DFT results

With GGA-PBEsol, we obtain for CsCl-type IrAl a lattice constant a of 2.989 Å, a density of 13.62 g/cm³, a mean distance to the nearest neighbour of 2.589 Å and a shortest distance between two atoms of 2.589 Å. In the lab, IrAl (Pm-3m) shows a = 2.987 Å (B2, Ir-rich, nominal 49 at.% Al, powder metallurgy alloy, XRD) and a density of 13.709 g/cm³ (X-ray).

With GGA-PBEsol, we obtain for a neutral Cu interstitial in K2ClBr (space group R-3m) (28-atom cell) a largest shift of a host atom of 0.308 Å.

Calculations on the (100) surface plane of SrPd2Ge2 (space group I4/mmm) (6.6 Å film) with optB88-vdW (remark: doubtful: it includes the strain energy of another functional's geometry) yield a surface energy of 1.08 J/m2.

Calculations on a Sb dopant on a Ge site (Sb_Ge) in ordered Ge0.25Si0.75 (space group C2) (25% Sb) with GGA-PBE yield a density of states within about 0.4 eV of the Fermi level of 0.251 states/eV per atom.

Calculations on the (11-20) surface plane of BeZn2S3 (space group P3m1) (5.5 Å film) with GGA-PBEsol yield an electron affinity of 3.91 eV.

With GGA-PBEsol, we obtain for the (001) surface plane of VCr2O6 (space group P42/mnm) (12.8 Å film) a largest spin moment on one atom of 2.176 μB.

Calculations on the (100) surface of Y2Sc2InN5 (space group C2/m) (14.1 Å film) with DFT-LDA yield a work function of 3.33 eV.

With HSE03, we obtain for the (111) surface plane of cuprite Cu2O (10.0 Å film) an electron affinity of 4.01 eV. Experimentally, Cu2O (cuprite, Pn-3m) has an electron affinity of 3.1 eV (300 K, approximate).